## TaSiGe [P3112]
PBEsol results
volume per atom: 15 Å^3/atom